{"compound": "orthorhombic Br4Cs5H", "space_group": "Fmmm, No. 69", "system": "Se-on-Br substitution (site 2 of 2), site fraction 1/12", "method": "HSE06", "remark": "doubtful", "cell spin magnetic moment [Bohr magnetons]": 1}
{"compound": "In8S2Se5Te", "system": "neutral In vacancy (site 1 of 8) in a sheet, periodic cell with 32 atoms", "method": "HSE06", "remark": "doubtful", "cell spin magnetic moment [Bohr magnetons]": 0.000, "largest local magnetic moment (spin contribution) [Bohr magnetons]": 0.000}
{"compound": "wurtzite MgSe", "system": "Ga-on-Mg substitution, site fraction 1/24", "method": "r2SCAN+D3(BJ)", "cell spin magnetic moment [Bohr magnetons]": 1, "largest local magnetic moment (spin contribution) [Bohr magnetons]": 0.277}
{"compound": "trigonal BBa2BrO3", "space_group": "P-3m1, No. 164", "system": "Ge-on-B substitution, site fraction 1/6", "method": "r²SCAN", "cell spin magnetic moment [Bohr magnetons]": 1, "largest local magnetic moment (spin contribution) [Bohr magnetons]": 0.293}
{"compound": "orthorhombic Cs2Mn3Te4", "space_group": "Ibam, No. 72", "system": "neutral Te vacancy, periodic cell with 36 atoms", "method": "r2SCAN+rVV10", "remark": "not the ground state", "cell spin magnetic moment [Bohr magnetons]": 60, "largest local magnetic moment (spin contribution) [Bohr magnetons]": 4.663}
{"compound": "hexagonal diamond Si", "space_group": "P63/mmc, No. 194", "system": "substitutional F impurity, site fraction 1/36", "method": "HSE06", "remark": "doubtful", "cell spin magnetic moment [Bohr magnetons]": 0.251, "largest local magnetic moment (spin contribution) [Bohr magnetons]": 0.025}
{"compound": "triclinic RbSSe2Sn", "space_group": "P-1, No. 2", "system": "P-on-Se substitution (5-fold site), site fraction 1/12", "method": "r²SCAN", "cell spin magnetic moment [Bohr magnetons]": 1, "largest local magnetic moment (spin contribution) [Bohr magnetons]": 0.351}
{"compound": "ScAlO3 perovskite", "space_group": "Pnma", "system": "Ta substituting for Al, 12.5% Ta", "method": "r²SCAN", "cell spin magnetic moment [Bohr magnetons]": 2, "largest local magnetic moment (spin contribution) [Bohr magnetons]": 0.649}
{"compound": "orthorhombic CuGaO4Pd", "space_group": "Imma, No. 74", "system": "neutral Ga-on-Cu antisite, periodic cell with 28 atoms", "method": "vdW-DF", "cell spin magnetic moment [Bohr magnetons]": 0.081, "largest local magnetic moment (spin contribution) [Bohr magnetons]": 0.013}
{"compound": "1T-HfSe2", "system": "Mo-on-Hf substitution, site fraction 1/9", "method": "EV93", "remark": "doubtful: the moment doesn't fit the electron count, so bands are partly filled on this k-mesh", "cell spin magnetic moment [Bohr magnetons]": 0.507, "largest local magnetic moment (spin contribution) [Bohr magnetons]": 0.509}
{"compound": "geikielite (MgTiO3)", "space_group": "R-3", "system": "Co substituting for Ti, 1 in 8", "method": "r²SCAN", "cell spin magnetic moment [Bohr magnetons]": 5, "largest local magnetic moment (spin contribution) [Bohr magnetons]": 3.184}
{"compound": "cubic Co4MgZr", "space_group": "F-43m, No. 216", "system": "In-on-Mg substitution, site fraction 1/4", "method": "HSE06", "remark": "doubtful", "cell spin magnetic moment [Bohr magnetons]": 25.12}
{"compound": "tetragonal GeSi3", "space_group": "P-4m2, No. 115", "system": "Co-on-Si substitution (site 3 of 4), site fraction 1/24", "method": "PBEsol", "remark": "doubtful: the moment doesn't fit the electron count, so bands are partly filled on this k-mesh", "cell spin magnetic moment [Bohr magnetons]": 0.808, "largest local magnetic moment (spin contribution) [Bohr magnetons]": 0.399}
{"compound": "rock-salt ScN", "space_group": "Fm-3m", "system": "Re substituting for Sc, 1 in 16", "method": "LDA", "cell spin magnetic moment [Bohr magnetons]": 1.997, "largest local magnetic moment (spin contribution) [Bohr magnetons]": 1.054}
{"compound": "NaCN4H3O", "space_group": "Pmma", "system": "P substituting for C, 1 in 4", "method": "r2SCAN+D3(BJ)", "cell spin magnetic moment [Bohr magnetons]": 1, "largest local magnetic moment (spin contribution) [Bohr magnetons]": 0.210}
{"compound": "rhombohedral Cd2HgTe4Zn", "space_group": "R3m, No. 160", "system": "Bi-on-Te substitution (next to 1 Cd and 3 Hg), site fraction 1/16", "method": "r2SCAN+D3(BJ)-ATM", "remark": "doubtful: the moment doesn't fit the electron count, so bands are partly filled on this k-mesh", "cell spin magnetic moment [Bohr magnetons]": 0.556, "largest local magnetic moment (spin contribution) [Bohr magnetons]": 0.130}
{"compound": "Sc3NO3", "space_group": "P21/m", "system": "Si substituting for N, 1 in 4", "method": "SCAN+rVV10", "cell spin magnetic moment [Bohr magnetons]": 1, "largest local magnetic moment (spin contribution) [Bohr magnetons]": 0.217}
{"compound": "Al3P2As", "space_group": "P3m1", "system": "Ge substituting for As, 1 in 4", "method": "PBEsol", "remark": "doubtful: the moment doesn't fit the electron count, so bands are partly filled on this k-mesh", "cell spin magnetic moment [Bohr magnetons]": 0.555, "largest local magnetic moment (spin contribution) [Bohr magnetons]": 0.125}
{"compound": "BrPoRh", "system": "neutral Br vacancy in a sheet, periodic cell with 36 atoms", "method": "PBEsol", "remark": "doubtful: the moment doesn't fit the electron count, so bands are partly filled on this k-mesh", "cell spin magnetic moment [Bohr magnetons]": 0.502, "largest local magnetic moment (spin contribution) [Bohr magnetons]": 0.043}
{"compound": "orthorhombic La2O7ScTa", "space_group": "Imma, No. 74", "system": "Sn-on-Sc substitution, site fraction 1/4", "method": "r²SCAN", "cell spin magnetic moment [Bohr magnetons]": 1, "largest local magnetic moment (spin contribution) [Bohr magnetons]": 0.114}
{"compound": "hexagonal AsLi3", "space_group": "P63/mmc, No. 194", "system": "neutral As vacancy, periodic cell with 24 atoms", "method": "rev-vdW-DF2", "remark": "doubtful: the moment doesn't fit the electron count, so bands are partly filled on this k-mesh", "cell spin magnetic moment [Bohr magnetons]": 0.817, "largest local magnetic moment (spin contribution) [Bohr magnetons]": 0.018}
{"compound": "ilmenite-type O3SnZn", "space_group": "R-3, No. 148", "system": "Au-on-Zn substitution, site fraction 1/8", "method": "PBEsol", "cell spin magnetic moment [Bohr magnetons]": 0.926, "largest local magnetic moment (spin contribution) [Bohr magnetons]": 0.406}
{"compound": "orthorhombic Pb4SeTe3", "space_group": "Pmmm, No. 47", "system": "neutral Pb vacancy (site 3 of 3), periodic cell with 32 atoms", "method": "PBEsol", "remark": "doubtful: the moment doesn't fit the electron count, so bands are partly filled on this k-mesh", "cell spin magnetic moment [Bohr magnetons]": 0.894, "largest local magnetic moment (spin contribution) [Bohr magnetons]": 0.114}
{"compound": "tetragonal O2Si", "space_group": "I41/amd, No. 141", "system": "N-on-O substitution (site 1 of 3), 6.25% N doping", "method": "SCAN+rVV10", "cell spin magnetic moment [Bohr magnetons]": 1, "largest local magnetic moment (spin contribution) [Bohr magnetons]": 0.596}